Task: estimate the PET-OMat-S (machine-learned potential) result for aluminum monotelluride (R3m, No. 160) (remark: doubtful: it includes the strain energy of another functional's geometry).
Answer: energy of formation -0.4 eV per atom